First-principles data

the gas-phase reaction MoOF4 + H2 → Mo(O)HF3 + HF; ωB97M(2)//PBE0-D3(BJ) (remark: not checked against measurements); ΔH^‡ at 298 K for one step, referenced to isolated reactants 165.0 kJ mol⁻¹